First-principles data

BiGaS3 in Ama2, no. 40 by HSE06 -> calculated least direct gap 2.45 eV
ThO(TeO3) in P21/c by HSE06 -> calculated least direct gap 5.24 eV
H4O4PbSr in P2, no. 3 by HSE06 -> calculated least direct gap 4.22 eV
BaO2Sr in P4/nmm, no. 129 by r2SCAN -> calculated least direct gap 2.66 eV
Ba2BiAlO6 in Fm-3m by HSE06 -> calculated least direct gap 1.19 eV
Cl6GaRh in Fdd2, no. 43 by HSE06 -> calculated least direct gap 3.59 eV
TlLuO2Cl2 in P21/m by HSE06 -> calculated least direct gap 3.18 eV
BaCsInTe3 in Cmcm, no. 63 by HSE06 -> calculated least direct gap 1.49 eV